Simulation summary

With optB88-vdW//rev-vdW-DF2, we obtain for the surface reaction MoNF$_{5}$(ads) + H(ads) → MoNF$_{4}$(ads) + HF(ads) on Mo/N-terminated β-Mo$_{2}$N(001) (remark: this method puts whole depositions too far uphill) a ΔE$_{rxn}$ (species adsorbed separately) of 0.05 eV.

Calculations on Cu–CH$_{3}$CH(CH$_{2}$)CH$_{3}$ bond scission in Cu(CH$_{3}$CH(CH$_{2}$)CH$_{3}$)* on the Al/Cu-terminated (101) surface of θ-CuAl$_{2}$, giving Cu* + CH$_{3}$CH(CH$_{2}$)CH$_{3}$* with rev-vdW-DF2 (remark: this method puts whole depositions too far uphill; a bond is so stretched that an adsorbate may be little more than its pieces) yield a ΔE$_{rxn}$ (species adsorbed separately) of -0.25 eV.

With r2SCAN+rVV10//rev-vdW-DF2, we obtain for the loss of one H atom from adsorbed HCHO to the Ir(111) surface, leaving HCO* and H*, at a CO precoverage of 7.8 per nm² (surface cell area 1.03 nm²) (remark: not checked against measurements; the layer rearranges into a higher form than its reference, and a lower one may exist) a ΔE$_{rxn}$ (species adsorbed separately) of -0.66 eV.

With r2SCAN on r2SCAN+rVV10 geometries, we obtain for the reaction Si-O + HBr → Si-Br + H-O of one molecule with one Si-O bond in a-SiO$_{2}$ (normal density, bond-switching model) (single reaction site picked for a low TS: breaking bond 1.62 Å, first shell of attacked Si 4 O, first shell of leaving O 2 Si, angle at leaving atom 122°) (remark: the same calculation in r2SCAN+rVV10 missed its lab check on reaction energies; the glass is a bond-switching model; the attacked bond doesn't fully break) a ΔE$_{r}$ with respect to the isolated gas molecule and the empty glass host (exothermic if < 0) of 0.71 eV.

Calculations on the reaction Al(N(CH3)2)(EtCp)* → Al(N(CH3)2)* + (EtCp)* on Al/Ru-terminated RuAl(110) with rev-vdW-DF2 (remark: this method puts whole depositions too far uphill; an adsorbate's ring lies on the surface, and has nearly left its metal) yield a ΔE$_{rxn}$ (species adsorbed separately) of -0.20 eV.

Calculations on the reaction Ni(dmap)* + H* → Ni* + Hdmap* on Al-terminated NiAl(100) (Hdmap: 1-dimethylamino-2-propanol, dmap: 1-dimethylamino-2-propoxide) with RPBE//rev-vdW-DF2 (remark: this method puts whole depositions too far uphill) yield a ΔE$_{rxn}$ (species adsorbed separately) of 1.62 eV.

With optB88-vdW//rev-vdW-DF2, we obtain for the bond scission of adsorbed CH$_{3}$CHCHC that gives CH$_{3}$CCHC* and H* on rhodium (100) (remark: not checked against measurements) a ΔE$_{rxn}$ (species adsorbed separately) of 0.17 eV.

With optB88-vdW//rev-vdW-DF2, we obtain for CH$_{2}$(ads) → CH(ads) + H(ads) on Al-terminated Ni$_{2}$Al$_{3}$(10$\bar{1}$1) (remark: not checked against measurements) a ΔE$_{rxn}$ (species adsorbed separately) of -0.60 eV.

With RPBE//rev-vdW-DF2, we obtain for the splitting of adsorbed Si$_{3}$H$_{8}$ into adsorbed SiH$_{3}$SiH$_{2}$SiH$_{2}$ and one hydrogen adatom on Si-terminated Mo$_{3}$Si(110) with silicon predeposited at an areal density of 8.9 atoms/nm² (surface cell area 1.35 nm²) (remark: not checked against measurements) a ΔE$_{rxn}$ (species adsorbed separately) of -0.59 eV.

Calculations on H$_{2}$O(a) → OH(a) + H(a) on Ru(10$\bar{1}$5) precovered with 0.6 p-cymene/nm² (1.69 nm² cell, cymene: p-cymene) with r2SCAN+rVV10//rev-vdW-DF2 (remark: not checked against measurements; the search may have missed a lower arrangement of the layer) yield a ΔE$_{rxn}$ (species adsorbed separately) of -1.00 eV.

Calculations on the reaction Si-O + HBr → Si-Br + H-O of one molecule with one Si-O bond in a-SiOCN containing 11 at.% H (Si$_{40}$O$_{40}$N$_{18}$C$_{10}$H$_{14}$ cell) (attack at the Si of one SiO3N1 unit, 1.62 Å bond taken as typical, leaving O shared by 2 Si with a bridging angle of 120°) with r2SCAN+rVV10 (remark: this method missed its lab check on reaction energies; the glass is a bond-switching model; the attacked bond doesn't fully break) yield a ΔE$_{r}$ with respect to the isolated gas molecule and the empty glass host (exothermic if < 0) of 1.57 eV.

With RPBE//rev-vdW-DF2, we obtain for the reaction SiH$_{2}$Cl$_{2}$* → SiH$_{2}$Cl* + Cl* on Si-terminated NbSi$_{2}$(10$\bar{1}$2) precovered with 7.8 CH$_{3}$ per nm² (surface cell area 1.53 nm²) (remark: not checked against measurements; the surface itself rearranges; it may split as it lands; the layer rearranges into a higher form than its reference, and a lower one may exist; may include a further rebuilding of the surface) a ΔE$_{rxn}$ (species adsorbed separately) of 0.64 eV.

Calculations on the reaction Co(CO)$_{2}$* → Co(CO)* + CO* on the Al/Co termination of CoAl(110) precovered by AlCl at 5.5 per nm² (surface cell area 0.91 nm²) with rev-vdW-DF2 (remark: this method puts whole depositions too far uphill; the layer rearranges into a higher form than its reference, and a lower one may exist) yield a ΔE$_{rxn}$ (species adsorbed separately) of -0.31 eV.

With optB88-vdW//rev-vdW-DF2, we obtain for SiH$_{2}$Cl$_{2}$(ad) → SiH$_{2}$Cl(ad) + Cl(ad) on NiSi(111) (Ni/Si-terminated) with dmap precoverage 1.9 nm⁻² (1.54 nm² cell, dmap: 1-dimethylamino-2-propoxide) (remark: not checked against measurements; an adsorbed state may be short-lived; only a state on top of the layer, and a chemisorbed one may have been missed; the layer has a lower arrangement that the search missed) a ΔE$_{rxn}$ (species adsorbed separately) of -1.37 eV.

Calculations on the reaction Hf(CH3O)(MeCp)2(NH)* → Hf(MeCp)2(NH)* + CH3O* on Hf/N-terminated HfN(100) with rev-vdW-DF2 (remark: this method puts whole depositions too far uphill; an adsorbate's ring lies on the surface, and has nearly left its metal) yield a ΔE$_{rxn}$ (species adsorbed separately) of -0.28 eV.

With rev-vdW-DF2, we obtain for Cl loss from adsorbed CoCl$_{2}$ to give CoCl* and Cl* on Co/Si-terminated CoSi(100) with 20.5 atoms/nm² of predeposited Co (surface cell area 1.17 nm²) (remark: this method puts whole depositions too far uphill; it may split as it lands) a ΔE$_{rxn}$ (species adsorbed separately) of -0.01 eV.

With r2SCAN+rVV10//rev-vdW-DF2, we obtain for CCHCHCHCHC* → CCHCHCCHC* + H* on the Mo/Si-terminated (110) surface of tetragonal MoSi$_{2}$ (remark: not checked against measurements) a ΔE$_{rxn}$ (species adsorbed separately) of 0.30 eV.

Calculations on the reaction Ni(tmeda)Cl2* + Al(CH3)3* → Ni(tmeda)Cl* + Al(CH3)3Cl* on Ni(111) (tmeda: tetramethylethylenediamine) with optB88-vdW//rev-vdW-DF2 (remark: this method puts whole depositions too far uphill; a bond is so stretched that an adsorbate may be little more than its pieces) yield a ΔE$_{rxn}$ (species adsorbed separately) of -0.95 eV.

Calculations on *Co(CH$_{2}$CHCH$_{2}$)(CO)$_{3}$ + *H → *Co(CO)$_{3}$ + *CH$_{3}$CHCH$_{2}$ on the mixed Co/Si-terminated CoSi$_{2}$(110) surface with rev-vdW-DF2 (remark: this method puts whole depositions too far uphill; an adsorbed state has a lower form, perhaps behind a barrier) yield a ΔE$_{rxn}$ (species adsorbed separately) of -3.02 eV.

Calculations on the reaction HN(CH3)2* → N(CH3)2* + H* on Al-terminated γ-TiAl(110) precovered with 17.5 Al per nm² (surface cell area 1.37 nm²) with RPBE//rev-vdW-DF2 (remark: not checked against measurements) yield a ΔE$_{rxn}$ (species adsorbed separately) of -0.14 eV.

Calculations on the etch step (*Ge)GeH3 + H(g) → *Ge• + GeH4(g) (H• breaking the last Ge-Ge back bond; once the site has reacted with 2 H2) on Ge(110), with one H on each top Ge atom (1.36 nm² cell) with rev-vdW-DF2//r2SCAN+rVV10 (remark: not checked against measurements) yield a reaction energy ΔE = E(separated products) − E(separated reactants) of -2.12 eV, a ΔE from separated reactants to adsorbed products, prior to desorption of -2.35 eV and a desorption energy (E$_{des}$) of the gas-phase product of 0.23 eV.

With r2SCAN+rVV10//rev-vdW-DF2, we obtain for the reaction AlCl* → Al* + Cl* on Al-terminated D023-ZrAl3(110) (remark: this method puts whole depositions too far uphill) a ΔE$_{rxn}$ (species adsorbed separately) of -0.29 eV.

Calculations on the etch step *TaBr + *Br → TaBr2(g) (the Ta is an adatom, and takes Br from the terrace) on Ta(110) with 3.3 Br/nm² on the terrace (1.23 nm² surface cell) with r2SCAN+rVV10 (remark: not checked against measurements) yield a surface reaction energy before product desorption of 0.40 eV and an E$_{rxn}$ to the adsorbed product (lowest-energy configuration found) of 0.12 eV.

With r2SCAN+rVV10//rev-vdW-DF2, we obtain for the cleavage of CH$_{3}$CCHC(CH$_{2}$)O* into CH$_{2}$CCHC(CH$_{2}$)O* and H* on Al/Cu-terminated η2-CuAl(001) (setting with b shortest and a longest) (remark: not checked against measurements) a ΔE$_{rxn}$ (species adsorbed separately) of 0.44 eV.